Calculated properties

- Zr₂ZnN (space group P6₃/mmc, hexagonal): SG4 density of states within about 0.2 eV of the Fermi energy 0.464 states/eV per atom
- AgLaYAl (space group F-43m, cubic): LDA (VWN) density of states within about 0.2 eV of the Fermi energy 1.097 states/eV per atom, average electron speed at the Fermi level 2.003 10⁵ m/s